Simulation summary

RPBE gives the MnFeCo$_{2}$ (111) surface in P4/mmm (slab: large) an adsorption energy of atomic hydrogen at the GGA-RPBE level of -0.57 eV, an adsorption energy of atomic nitrogen at the GGA-RPBE level of -0.89 eV and a difference in energy of adsorption (H minus N) at the GGA-RPBE level of 0.32 eV.
DFT-r2SCAN gives Sr2Pt4As2P in I-4m2 (remark: the magnetic order is undecided) a magnetic moment of 0.0 μB/atom.
DFT-PBEsol predicts that Hf$_{3}$BN$_{2}$ in Immm has a volumetric mass density of 13.13 g/cm³, an energy relative to competing phases of 39 meV/atom and a density of states at the Fermi level of 0.23 per eV per atom.
DFT-r2SCAN gives CuAlTeSe in Cc a magnetic moment of 0.0 μB/atom.
DFT-r2SCAN gives Ti$_{5}$MnSb$_{2}$ in I4/mcm a volumetric mass density of 6.31 g/cm³, an energy relative to competing phases of 4 meV/atom, a cohesive energy of 4.41 eV/atom and a density of states at the Fermi level of 0.93 per eV per atom.
DFT-r2SCAN gives the WCr$_{2}$ (211) surface in I4/mmm (spin polarisation off) a vacuum work function of 4.2 eV.
DFT-r2SCAN predicts that Ti$_{2}$SnO$_{6}$ in P$\bar{3}$1m has a volumetric mass density of 5.33 g/cm³, an energy relative to competing phases of 45 meV/atom and a cohesive energy of 6.09 eV/atom.
r²SCAN+rVV10 predicts that the Mg$_{7}$Tl$_{5}$ (100) surface in Cmmm has a vacuum work function of 3.8 eV.